DFT results

[HSE06] PtCoO2 (space group R-3m), +1.5% shear strain between [1-100] and [11-20]: density of electronic states g(E) within roughly 0.2 eV on either side of the Fermi level = 0.063 states/eV per atom, elastic strain energy = 0.275 meV/atom, shear stress = 0.819 GPa
[BEEF-vdW] V₃Si (space group P4/mmm, #123): density of electronic states g(E) within roughly 0.2 eV on either side of the Fermi level = 0.998 states/eV per atom, mean carrier speed at the Fermi energy = 2.266 10⁵ m/s
[TPSS] WIr₃ (space group Pm3̄m, #221): density of electronic states g(E) within roughly 0.2 eV on either side of the Fermi level = 0.706 states/eV per atom, mean carrier speed at the Fermi energy = 4.605 10⁵ m/s
[MS-B86bl] WRuNi2 (space group P4/mmm): density of electronic states g(E) within roughly 0.2 eV on either side of the Fermi level = 0.738 states/eV per atom, mean carrier speed at the Fermi energy = 2.796 10⁵ m/s
[mBEEF] CaPdGa₂Si (space group Imm2, #44): density of electronic states g(E) within roughly 0.2 eV on either side of the Fermi level = 0.289 states/eV per atom
[rSCAN] Al₂ScSn (space group P4/mmm, #123): density of electronic states g(E) within roughly 0.2 eV on either side of the Fermi level = 0.490 states/eV per atom
[HSE06] ordered TiPtNiIn₀.₅Al₀.₅ (space group P4̄m2, #115), under 9 GPa: density of electronic states g(E) within roughly 0.2 eV on either side of the Fermi level = 0.492 states/eV per atom
[PBEsol] CaAu₂In (space group P4/mmm, #123): density of electronic states g(E) within roughly 0.2 eV on either side of the Fermi level = 0.368 states/eV per atom, mean carrier speed at the Fermi energy = 8.873 10⁵ m/s, modulus of rigidity (Hill average) = 23.75 GPa, E_VRH = 64.46 GPa, second-order elastic constant C11 = 107.5 GPa, second-order elastic constant C12 = 49.12 GPa
[WC] MoCuAl₄ (space group P4/mmm, #123): density of electronic states g(E) within roughly 0.2 eV on either side of the Fermi level = 0.463 states/eV per atom
[LDA+SOC] NiFeSe₂ (space group P4̄m2, #115) (remark: not the ground state): density of electronic states g(E) within roughly 0.2 eV on either side of the Fermi level = 0.958 states/eV per atom, largest single-site spin moment (m_max) = 1.314 μ_B, magnitude of the largest atomic orbital magnetic moment = 0.028 μ_B
[r²SCAN+SOC] VWCN (space group Amm2, #38): density of electronic states g(E) within roughly 0.2 eV on either side of the Fermi level = 0.128 states/eV per atom
[PBEsol] AgPt₂Si (space group C2/m, #12): density of electronic states g(E) within roughly 0.2 eV on either side of the Fermi level = 0.308 states/eV per atom, modulus of rigidity (Hill average) = 36.67 GPa, E_VRH = 102.5 GPa, Poisson's ratio (Voigt–Reuss–Hill average) = 0.397, polycrystalline P-wave velocity = 3.865 km/s, shear sound speed (polycrystalline) = 1.596 km/s
[HISS] As₂Te₂Se (space group Immm, #71): density of electronic states g(E) within roughly 0.2 eV on either side of the Fermi level = 0.305 states/eV per atom
[AM05] SrAg₅In (space group I4̄m2, #119): density of electronic states g(E) within roughly 0.2 eV on either side of the Fermi level = 0.366 states/eV per atom
[HSE06] Ti₄CuInN₂ (space group P6̄m2, #187): density of electronic states g(E) within roughly 0.2 eV on either side of the Fermi level = 0.386 states/eV per atom
[PBEsol+SOC] PdRuF₆ (space group R3̄, #148) (remark: doubtful: a missing or small moment may come from starting with too little spin, or none): density of electronic states g(E) within roughly 0.2 eV on either side of the Fermi level = 1.022 states/eV per atom, largest single-site spin moment (m_max) = 1.053 μ_B, magnitude of the largest atomic orbital magnetic moment = 0.021 μ_B
[r²SCAN+SOC] ZnAu₂Al (space group Cm, #8): density of electronic states g(E) within roughly 0.2 eV on either side of the Fermi level = 0.215 states/eV per atom, mean carrier speed at the Fermi energy = 10.90 10⁵ m/s
[r²SCAN] HfAu₅Al₄ (space group P4/mmm, #123), cell parameters taken from HfIr₅Al₄: density of electronic states g(E) within roughly 0.2 eV on either side of the Fermi level = 0.343 states/eV per atom
[LDA] Re₂GaC (space group P6₃/mmc, #194): density of electronic states g(E) within roughly 0.2 eV on either side of the Fermi level = 0.801 states/eV per atom
[LDA] RuPtNiSi₃ (space group R3m, #160): density of electronic states g(E) within roughly 0.2 eV on either side of the Fermi level = 0.611 states/eV per atom
[OFR2] Ni₂AuAl (space group P4/mmm, #123) (remark: doubtful: the average over energy may be far from the value at the Fermi level itself, and can even change the other way): density of electronic states g(E) within roughly 0.2 eV on either side of the Fermi level = 0.401 states/eV per atom
[PBEsol] NbZr₂C (space group Cmcm, #63), (010) biaxial strain, ε = +2%: density of electronic states g(E) within roughly 0.2 eV on either side of the Fermi level = 0.932 states/eV per atom, elastic strain energy = 12.08 meV/atom, mean in-plane stress (negative in compression) = 5.570 GPa
[SCAN] PtAuNi₂Si₂ (space group P3m1, #156): density of electronic states g(E) within roughly 0.2 eV on either side of the Fermi level = 0.362 states/eV per atom
[optB88-vdW] ordered TiTa₀.₅Nb₀.₅N₂ (space group P3m1, #156): density of electronic states g(E) within roughly 0.2 eV on either side of the Fermi level = 0.417 states/eV per atom